Computed values

Compound, Space group, Functional, Result
Sr₂CoTaO₆, "Fm-3m, #225", r2SCAN+U, net moment 0.00 μB/atom
Al₂Si₃O₈(OH)₂, "P1, #1", r2SCAN+D4, energy of formation -2.76 eV/atom
Rb₅Te₂Br, "Imm2, #44", r2SCAN+rVV10, volume 52.4 Å³/atom
Rb2HgSnO4, P4/mmm, r2SCANh, volume 17.5 Å³/atom
K3Mo2Cl12, P2, r2SCAN+U+rVV10, net moment 0.00 μB/atom
FePdF₆, "P-1, #2", r2SCAN+U, density 4.50 g/cm³; energy above competing phases 22 meV/atom
Al₂Cr₂S₅, "R-3m, #166", r²SCAN, volume 19.6 Å³/atom
KIn₃Br₄, "R3m, #160", r2SCAN+rVV10, density 4.48 g/cm³; cohesive energy 2.87 eV/atom
Li2AuBi, Cmcm, HSE, calculated band gap 0.00 eV
Sr₂TiReO₆, "I4/m, #87", r2SCAN+U, largest atomic moment 1.21 μB; magnetisation 0.00 T; size of the spin polarisation at Fermi level 0.0 %
Tl2GeF6, P-3m1, HSE, energy of formation -2.35 eV/atom
Zr₄Ti₅Al₃, "P-6m2, #187", r²SCAN, net moment 0.00 μB/atom